First-principles data

slab of Si0.5Ge0.5(100)-(2×1) with one Cl at each end of every surface dimer, one impact of a neutral 25 eV Xe atom, normal incidence aimed 0.53 Å from Cl and 1.22 Å from Ge, the first 2.0 Å above the top and the second at the top, slab at 0 K, host's highest atom as depth zero with negative values above it by r²SCAN molecular dynamics (remark: one trajectory, not a mean) => rise in potential energy 97.4 fs into the simulation 10.48 eV, rise in potential energy 255.9 fs into the simulation 15.50 eV, rise in potential energy 423.9 fs into the simulation 11.67 eV, rise in potential energy 546.9 fs into the simulation 11.01 eV, rise in potential energy 693.9 fs into the simulation 9.42 eV
ZnO, Ag_Zn–Sn_Zn, charge +2, spin 1/2, about C1 symmetry, nucleus: O with 3 Zn at 1.98 Å and 1 Ag at 2.15 Å, 2.15 Å from the atom with the most spin by PBEsol on HSE06 geometries => Fermi contact hyperfine coupling a_iso of ¹⁷O -28.3 MHz, anisotropic ¹⁷O hyperfine coupling constant b (A∥ = a + 2b) -28.6 MHz, ¹⁷O quadrupole coupling constant -2.88 MHz, Voronoi spin population of the atom 0.180 electrons
β-Si3N4 (10-10) surface without adsorbates, P atom (bonded to 3 H, and to Si of the surface) of intact adsorbed PH3, adsorbed at a surface density of 0.76 × 10¹⁴ per cm² by PBEsol ΔSCF on r²SCAN+rVV10 geometries (remark: not checked against measurements) => P 2p3/2 core-level shift with respect to P bound to 3 H atoms in gaseous PH3 1.75 eV
bilayer of H-WSeTe (Te-W-Se from the bottom) on H-WSeTe (Se-W-Te from the bottom) in AbA BcB stacking, sites labeled bottom to top, uppercase for anions and lowercase for cations by rev-vdW-DF2 with spin-orbit coupling (remark: not checked against measurements) => energy separation of the two uppermost valence bands at the K point 59 meV, mean on-site electrostatic potential of the top layer with respect to that of the bottom layer -28.6 mV
CuAu-I ordered InGaAs2 (space group P-4m2), Au on Ga's site, an ordered alloy, in its lowest form at each charge by HSE (remark: the spin is unsure; not checked against measurements) => Fermi level above EV at which the stable charge state changes between 0 and -1, for a hydrostatic volume change of -1.5% 0.333 eV, Fermi level above EV at which the stable charge state changes between 0 and -1, for a hydrostatic volume change of +1.5% 0.316 eV, Fermi level above EV at which the stable charge state changes between 0 and -1, with -2% biaxial strain in the (001) plane 0.155 eV, Fermi level above EV at which the stable charge state changes between 0 and -1, with +2% biaxial strain in the (001) plane 0.428 eV, (0/-1) charge transition level relative to the valence band maximum, -1% strain from uniaxial stress along [100] (tetragonal cell) 0.246 eV, (0/-1) charge transition level relative to the valence band maximum, +1% strain from uniaxial stress along [100] (tetragonal cell) 0.325 eV
α-cristobalite SiO2(101) surface with 4.9 single silanols/nm², etch step (*O)3SiCl + HCl(g) + H2O(g) → (*O)2SiCl2 + *OH + H2O(g) (HCl breaking the Si-O back bond, with H2O as the proton's relay), in-plane cell area of 1.63 nm² by r²SCAN+rVV10 (remark: this method missed its lab check on barriers; a better way to the gas may need less; a higher saddle may lie on the way; a lower path may exist; a proton is already shared or passed in the adsorbed state) => overall energy barrier (largest increase from any state to a subsequent one, including desorption) 2.32 eV
P_In defect near the interface between Al2O3 and In-terminated InP(001), 0.4 Å into the InP from interface 1, the upper cation-terminated (001) face of InP against Al2O3, at a site bonded to 3 O + 2 P, Fermi level at the VBM of InP, against black P and tetragonal In by HISS (remark: one site in one model; a hybrid's energy for a metal is a doubtful reference; not checked against measurements) => E_form(q = +1) 1.27 eV, E_form(q = -1) 4.22 eV, E_form(q = -2) 6.07 eV
short-circuited Ru(0001)/Hf0.5Zr0.5O2(111)/Ru(0001) capacitor with a polar Pca2_1 film, 6 cation planes thick, ordered alloy, hcp Ru strained to fit the film, abrupt single-domain model, polarization counted from cubic fluorite, with Mg in place of all the outermost cations and 1 O removed for each outermost cation at its top interface, polarized away from the top interface by r²SCAN+rVV10 (remark: not checked against measurements) => internal electric field along the film normal (positive along the polarization) -6.3 MV/cm
TaP (space group I4_1md, #109), unsupported 1.83-nm-thick nanosheet with (100) faces, made, conduction along [010] at 300 K, 11 atomic planes thick by PBEsol on rescaled r²SCAN geometries (remark: not checked against measurements; functionals differ widely on its moments) => width-normalized ballistic conductance at ΔEF = -0.2 eV 7.14 G₀/nm, width-normalized ballistic conductance at ΔEF = -0.1 eV 5.18 G₀/nm, width-normalized ballistic conductance at ΔEF = +0.1 eV 3.47 G₀/nm, width-normalized ballistic conductance at ΔEF = +0.2 eV 3.60 G₀/nm
hydroxylated monoclinic HfO2(-111), with 2.3 terminal OH and 2.3 bridging OH per nm², band of the umbrella of CH3 bonded to Al and Hf (one mode per cell) at the reacting site after the step O-H* + AlMe3 → O-AlMe2* + CH4, 1.3 nm² cell by r²SCAN+rVV10 (remark: not checked against measurements; the product may have lower forms) => IR intensity per cell from the dynamic dipole normal to the surface 2.2 km/mol
B in a subsurface interstice of ferromagnetic Ni(111), B in its lowest-energy position at 2.15–4.3 Å depth, 2.1 atoms nm⁻² by rev-vdW-DF2 => maximum host-atom displacement 0.20 Å, energy cost of distorting the host lattice 0.70 eV
a-HfO2 between two TaN(001) contacts (4.8 extra O/nm²), Hf atom (bonded to 6 O at 2.06 to 2.36 Å and 1 N at 2.51 Å; 2.6 Å from the defect's centre; 2.9 Å into the amorphous HfO2 from the electrode's outer plane) at H on O's site (1.9 Å into the amorphous HfO2 from the electrode's outer plane) in a stack by r²SCAN (remark: one small model of the interface; the stack has a lower, rebuilt form; includes a wider rearrangement of the stack; atoms move off their sites) => Bader charge on Hf in the ground state 2.69 e, core-hole-induced increase in on-site electron occupation for bands within about 1 eV of EF 0.33
substitutional carbon (C_O) with additional hydrogen near the a-Al2O3/a-In3GaZn2O8 heterointerface, 0.3 Å deep in a-Al2O3, measured from interface 1 by r²SCAN (remark: one site in one model; includes a wider rearrangement of the stack; not checked against measurements) => binding energy with respect to atomic H (positive = exothermic binding), q = +4 → +4 2.41 eV, binding energy with respect to atomic H (positive = exothermic binding), q = +2 → +2 2.46 eV, binding energy with respect to atomic H (positive = exothermic binding), q = 0 → 0 2.69 eV
amorphous In-Zn mixed oxide with a molar In-to-Zn ratio of 5:1, In atom (bonded to 5 O; 3.94 Å from the defect) at an O vacancy holding two H (charge +2; as one H on metal and a hydroxyl; the missing O was bonded to 3 In; nearest metals In at 1.9 Å, In at 2.2 Å, In at 2.7 Å, In at 3.1 Å and In at 3.3 Å) by LAK on r²SCAN geometries (remark: such values missed their lab check, which had only other elements; a learned potential made the glass) => indium-115 quadrupolar coupling C_Q -187 MHz
a-InGaZnO (In:Ga:Zn = 2:1:1), O atom (neighbours Zn at 1.98 Å (which has 5 O), In at 2.07 Å (6 O), In at 2.15 Å (7 O), In at 2.28 Å (6 O)), quenched sample no. 8, free of defects, convolved with a 1 eV broadening function, energies calibrated on the observed peak of ZnO by r²SCAN with half a core hole (remark: such values missed their lab check; a learned potential made the glass) => O K-edge absorption onset at a cross section of 0.25 Mb 531.86 eV, O K-edge absorption centroid position in the 528–548 eV window 538.70 eV, energy position of peak 1 of 2 in the O K-edge X-ray absorption near-edge structure 533.8 eV, position of the 2nd of 2 oxygen K-edge absorption peaks 538.5 eV
hydroxylated β-Ga2O3(010) surface with 5.8 terminal and 5.8 bridging OH groups per nm², surface Ga atom (bonded to 5 O, and to O of the adsorbate; 1.8 Å below the adsorbate-free surface's top heavy atom) beside the adsorbed product of the step O-GaMe2* + H2O → O-GaMe(OH)* + CH4 (earlier: GaMe3 binds at O-H and loses Me as CH4), adsorbed at a surface density of 0.73 × 10¹⁴ per cm² by r²SCAN+rVV10 (remark: the product may have lower forms) => minimum Ga–O bond length 1.89 Å, longest Ga–O bond 2.07 Å, d(Ga–O_ads) 2.09 Å
missing O atom near the interface of a SiO2 film on GaN(1-100), z = 2.3 Å into a-SiO2 (z = 0 at interface 1), bonding neighbors: 2 Si by TASK (remark: one site in one model; shallow levels aren't counted) => stable defect charge at EF − EV = 0, with EV that of GaN 2 e, q(EF = E_CBM), GaN 0.00 e
O interstitial near the amorphous HfO2/amorphous In2O3 interface, 1.7 Å into the amorphous HfO2 from interface 2, bonded to 2 In + 1 O at charge +2, bonded to 2 Hf + 1 In at charge -2 by r²SCAN (remark: one site in one model; not converged with the cell's size; its depth differs with its charge; the same calculation in HSE06 missed its lab check) => trap energy ET − EV for the +2/0 transition, with respect to the a-In2O3 valence band 0.74 eV
monoclinic ZrO2 (space group P2_1/c, #14), point defect Cr_Zr, charge -1, spin 3/2, about C1 symmetry, nucleus: O with 1 Cr at 2.05 Å and 2 Zr at 2.06 to 2.14 Å, 2.05 Å from the atom with the most spin by r²SCAN on HSE06 geometries => ¹⁷O quadrupole coupling constant -2.59 MHz, Voronoi spin population of the atom 0.015 electrons
Si2N2O (space group Cmc2_1, #36), point defect Co_Si, charge -2, spin 3/2, about C1 symmetry, nucleus: N with 2 Si at 1.65 Å and 1 Co at 1.96 Å, 1.96 Å from the atom with the most spin, the lower in isotropic coupling's size of 2 such by HSE => ¹⁴N isotropic hyperfine coupling constant 4.59 MHz, ¹⁴N anisotropic hyperfine constant b (A∥ = a + 2b) 0.77 MHz, Voronoi spin population of the atom 0.056 electrons, PAW-sphere s spin population of the atom 0.004 electrons, local p-channel spin population (PAW-sphere projection) 0.025 electrons
reaction Ir(MeCp)(chd)* → Ir(MeCp)* + chd* on Ir(211) precovered with 7.7 NH per nm², 1.82 nm² cell, chd: 1,3-cyclohexadiene by optB88-vdW//rev-vdW-DF2 (remark: the same calculation in rev-vdW-DF2 missed its lab check on clean surfaces' barriers; the barrier may be far too high, as the path may not begin at the reactant's lowest pose; a lower path may have been missed; DFT didn't follow the whole path) => TS energy vs. gas-phase reactant 0.06 eV
V_O with H and F added, near the amorphous SiO2/amorphous InGaZnO4 interface, 6.4 Å deep in a-InGaZnO4, measured from interface 1 by r²SCAN (remark: one site in one model; this method missed its lab check) => equilibrium O-H bond length, charge state +2 1.001 Å, harmonic ν(O-H) at charge state +2 3001 cm⁻¹, anharmonic ν̃(O–H) stretch, charge state +2 2562 cm⁻¹, O-D stretch frequency in the harmonic approximation, charge state +2 2184 cm⁻¹, anharmonic O-D stretching frequency, charge state +2 1961 cm⁻¹
amorphous InGaZnO4, O atom (bonded to 1 In, 1 Ga and 2 Zn; 2.76 Å from the defect) at an O vacancy with one H 2.3 Å away (charge -1; as H on metal; the missing O was bonded to 3 In and 1 Ga; the metals nearest to the vacant site are In at 1.9 Å, In at 1.9 Å, Ga at 2.1 Å, In at 2.6 Å and Ga at 3.6 Å) by r²SCAN (remark: not checked against measurements; a learned potential made the glass; it may ionize in a larger cell; metals trap two of the electrons, and in HSE06 such forms are almost never as stable as charge +1; without the cell's charged background, about 0.2 eV higher per unit of positive charge; with the core hole its sign may differ) => ΔEB(O 1s, initial state) with respect to the pristine-film O average 0.10 eV, initial-state O 1s core-level shift (CLS) from the same atom's binding energy in the pristine structure 0.09 eV
dissociation of adsorbed O3 into adsorbed O2 and O on O-precovered Ru(0001) (9.8 O atoms per nm²), A = 1.02 nm² by harmonic transition-state theory on optB88-vdW//rev-vdW-DF2 (remark: the same calculation in rev-vdW-DF2 missed its lab check on clean surfaces' barriers; any barrier to entering the layer is left out; no saddle was found on the path) => log10(reaction probability per collision from the gas) at 300 °C, site blocking by the layer ignored 0.0